| compound | symmetry | case | theory | result | experiment |
|---|---|---|---|---|---|
| tetragonal N$_3$Nb$_4$ | - | cobalt-for-niobium substitution (4-fold site), 5% Co | r²SCAN | cell length a 4.382 angstrom; cell parameter along the c axis 8.596 angstrom; mean distance between the dopant and its 4 nearest neighbours 2.120 angstrom; ΔV/V (per-atom volumes) -0.857 % | - |
| hexagonal Br$_3$La | - | - | PBEsol | cell length a 7.920 angstrom; cell parameter along the c axis 4.450 angstrom; ρ 5.202 g/cm³; mean nearest-neighbour (NN) spacing 3.063 angstrom; average nearest-neighbor distance around La (CN = 9) 3.087 angstrom | a = 7.97, c = 4.51 Å (Y(OH)3 type), density = 5.2 g/cm³ (single crystal) |
| Na$_2$O$_{13}$Ti$_6$ | No. 12 | cadmium-for-sodium substitution, 1 in 4 | r²SCAN | cell length a 14.97 angstrom; unit cell dimension b 3.725 angstrom; cell parameter along the c axis 9.262 angstrom; mean distance between the dopant and its 4 nearest neighbours 2.285 angstrom; ΔV/V (per-atom volumes) -0.275 % | - |
| BaMg$_2$Si$_2$ | No. 139 | yttrium-for-barium substitution, 1 in 5 | r²SCAN | cell length a 4.567 angstrom; cell parameter along the c axis 11.10 angstrom; mean distance between the dopant and its 16 nearest neighbours 3.468 angstrom; ΔV/V (per-atom volumes) -2.894 % | - |
| ceria (CeO$_2$) | No. 225 | carbon-for-oxygen substitution, 3.85% C | PBEsol | cell length a 5.414 angstrom; mean distance between the dopant and its 4 nearest neighbours 2.426 angstrom; ΔV/V (per-atom volumes) 0.866 % | - |
| Ba$_4$BiSe$_2$ | No. 141 | phosphorus-for-selenium substitution, 1 in 8 | r²SCAN | cell length a 10.65 angstrom; cell parameter along the c axis 10.51 angstrom; mean distance between the dopant and its 6 nearest neighbours 3.203 angstrom; ΔV/V (per-atom volumes) -0.009 % | - |
| Co$_9$Ta$_2$W | - | film, in (0001) orientation,, about 12 Å thick ({111} on the underlying cubic axes) | PBEsol | cell length a 5.056 angstrom; mean nearest-neighbour (NN) spacing 2.471 angstrom; out-of-plane distance between the outermost atoms 10.24 angstrom | - |
| Mn$_2$NbZr | No. 225 | tantalum-for-niobium substitution, 1 in 8 | r²SCAN | cell length a 6.227 angstrom; mean distance between the dopant and its 8 nearest neighbours 2.693 angstrom; ΔV/V (per-atom volumes) -0.085 % | - |
| ordered HfSb$_{0.25}$As$_{0.5}$P$_{0.25}$ | No. 187 | indium-for-antimony substitution, 1 in 4 | r²SCAN | cell length a 3.799 angstrom; cell parameter along the c axis 12.99 angstrom; mean distance between the dopant and its 6 nearest neighbours 2.926 angstrom; ΔV/V (per-atom volumes) 0.125 % | - |
| Ge$_2$PdPtTi$_2$ | No. 6 | - | r²SCAN | cell length a 7.266 angstrom; unit cell dimension b 4.195 angstrom; cell parameter along the c axis 13.91 angstrom | - |
| GaIn$_2$Se$_3$ | No. 12 | mercury-for-indium substitution (next to 1 In and 3 Se), 1 in 12 | r²SCAN+D3(BJ) | cell length a 11.13 angstrom; unit cell dimension b 3.995 angstrom; cell parameter along the c axis 14.92 angstrom; mean distance between the dopant and its 4 nearest neighbours 2.740 angstrom; ΔV/V (per-atom volumes) 0.571 % | - |
| LaPd6Te2 | I4mm | - | r²SCAN | cell length a 4.171 angstrom; cell parameter along the c axis 21.10 angstrom; ρ 9.343 g/cm³; mean nearest-neighbour (NN) spacing 2.728 angstrom; shortest interatomic distance 2.595 angstrom | - |
| CuKTe | No. 194 | cadmium-for-copper substitution, 1 in 8 | r²SCAN | cell length a 4.504 angstrom; cell parameter along the c axis 10.14 angstrom; mean distance between the dopant and its 3 nearest neighbours 2.785 angstrom; ΔV/V (per-atom volumes) 3.722 % | - |
| Co$_3$Ni$_3$Pd$_2$ | No. 156 | - | PBEsol | cell length a 2.566 angstrom; cell parameter along the c axis 16.36 angstrom | - |
| ordered BaZr$_{0.5}$Ti$_{0.5}$O$_3$ | No. 99 | antimony-for-titanium substitution, 1 in 4 | r²SCAN | cell length a 5.810 angstrom; cell parameter along the c axis 4.155 angstrom; mean distance between the dopant and its 5 nearest neighbours 1.990 angstrom; ΔV/V (per-atom volumes) 0.537 % | - |
| VPd2Cu | - | (110) film, about 8 Å thick | PBEsol | cell length a 3.839 angstrom; unit cell dimension b 7.233 angstrom; mean nearest-neighbour (NN) spacing 2.529 angstrom; out-of-plane distance between the outermost atoms 5.840 angstrom | - |